r²SCAN+rVV10 gives orthorhombic Al1 Ba2 S5 Zr1 [Cmc2_1] a mean Bader basin volume V$_{Bader}$ of Ba of 25.4 Å³, a mean Bader basin volume V$_{Bader}$ of Al of 5.4 Å³, a mean Bader basin volume V$_{Bader}$ of Zr of 14.1 Å³ and a mean Bader basin volume V$_{Bader}$ of S of 30.5 Å³.